{"compound": "3C-SiC", "space_group": "F-43m", "system": "Ru-for-Si substitution", "method": "DD-RSH-CAM", "spectral width of the emission at room temperature (e⁻ capture, initial q = +1) [eV]": 0.36}
{"compound": "ferroelectric LiNbO3", "space_group": "R3c", "system": "P in an interstitial position", "method": "HSE06", "remark": "a lower state may be missing; this method missed its lab check on levels", "FWHM at room temperature of the luminescence from hole capture by a centre of charge +2 [eV]": 0.54}
{"compound": "AlN", "system": "Si-for-N substitution", "method": "HSE06", "remark": "not checked against measurements", "spectral width of the emission at room temperature (e⁻ capture, initial q = 0) [eV]": 0.58}